DFT results

According to r²SCAN, the (110) surface of ScPd in Pm-3m (ending in ScPd over ScPd) has a mean in-plane tensile surface stress of 1.6 N/m. According to r²SCAN, the (110) surface of CoNiAs4 in P2/m (ending in 2 As over CoNi) has a mean in-plane tensile surface stress of -0.2 N/m. At the r²SCAN+rVV10 level, the (100) face of zinc fluoroborate (Zn(BF4)2) in C2/c (F-terminated, with F and BF beneath) shows a mean in-plane tensile surface stress of 0.1 N/m. According to r²SCAN, the (110) face of rock-salt zirconium monocarbide (ZrC-terminated, with ZrC beneath) has a mean in-plane tensile surface stress of 1.3 N/m. At the r²SCAN level, the (110) face of Ca4IrGa in C2/c (CaGa-terminated, with Ca beneath) shows a mean in-plane tensile surface stress of 0.0 N/m. According to r²SCAN+rVV10, the (001) face of AgIn2SbTe2 in I-4m2 (terminated by half a plane of Ag, with Te beneath) has a mean in-plane tensile surface stress of 0.2 N/m. At the r²SCAN+U level, the (100) face of Ca2V3O8 in C2/m (Ca-terminated, with 4 O beneath) shows a mean in-plane tensile surface stress of -1.1 N/m. According to r²SCAN+rVV10, the (001) face of ordered In0.5Al0.5Bi in I-42d (terminated by half a plane of Bi, with InAl beneath) has a mean in-plane tensile surface stress of 0.7 N/m.